monoclinic ZrO2 [P21/c], interstitial H, charge 0, spin 1/2, about C1 symmetry, nucleus: Zr with 7 O at 2.05 to 2.29 Å, 3.32 Å from the atom with the most spin by HSE (remark: hardly checked against measurements for such a metal; this charge is never the stable one; much of the isotropic part may be the PAW potential's error; the isotropic part is numerically unsure by about 3 MHz; the orbital term is left out, and may be large; the isotropic part lacks core polarization) → ⁹¹Zr principal hyperfine coupling constant of smallest magnitude 5.93 MHz, zirconium-91 principal hyperfine coupling (intermediate in magnitude) 9.67 MHz, ⁹¹Zr principal hyperfine coupling constant of largest magnitude 11.7 MHz
ZrHfO4 [Pc], F–vacancy complex (FO–VO), polar orthorhombic phase, Hf and Zr in alternate (001) planes, charge 0, spin 1/2, on the O site with 2 Hf and 1 Zr at a mean 2.11 Å and the O site with 2 Hf and 2 Zr at a mean 2.19 Å, about C1 symmetry, nucleus: Zr with 6 O at 2.07 to 2.25 Å, with the most spin by HSE (remark: hardly checked against measurements for such a metal; much of the isotropic part may be the PAW potential's error; the isotropic part is numerically unsure by about 3 MHz; the orbital term is left out, and may be large; the isotropic part lacks core polarization) → ⁹¹Zr principal hyperfine coupling constant of smallest magnitude 10.0 MHz, zirconium-91 principal hyperfine coupling (intermediate in magnitude) 33.7 MHz, ⁹¹Zr principal hyperfine coupling constant of largest magnitude 41.4 MHz